Calculated properties

h-BN, C–C defect pair ($\mathrm{C_{B}}$–$\mathrm{C_{N}}$), q = +1, S = 1/2, near-C_2v symmetry, at the experimental lattice constants; DD-PBE0 on HSE06 geometries; total boron spin population: 0.03 electrons; total carbon spin population: 0.57 electrons; total nitrogen spin population: 0.40 electrons